First-principles data

When GeTe (space group Pnma) is calculated with r2SCAN + SOC (remark: The undoped crystal's own electrons and holes change the coefficient by 10 μV/K or more up to 10¹⁹ per cm³ at 600 K and up to 10²⁰ at 900 K, and the second set's often at heavier doping and lower temperature too. Those values, of which some even have their sign reversed, hang on the gap, and on giving electrons and holes the same relaxation time. r2SCAN usually makes a gap too narrow. HSE06 gives these bands a gap of 0.48 eV), the electrical conductivity per relaxation time σ/τ of the undoped material at room temperature is 0.014 ×10¹⁸ per Ω m s, the electrical conductivity per relaxation time σ/τ of the undoped material at 600 K is 0.53 ×10¹⁸ per Ω m s and the electrical conductivity per relaxation time σ/τ of the undoped material at 900 K is 2.3 ×10¹⁸ per Ω m s.
We ran HSE06 + SOC on electrons in BaSi4O9 (space group P-6c2) and found that its thermoelectric power (TEP) at 600 K with doping of 1e+18 per cubic centimetre is -524 uV/K, its thermoelectric power (TEP) at 600 K with doping of 1e+19 per cubic centimetre is -327 uV/K, its thermoelectric power (TEP) at 600 K with doping of 1e+20 per cubic centimetre is -148 uV/K and its thermoelectric power (TEP) at 600 K with doping of 1e+21 per cubic centimetre is -59 uV/K.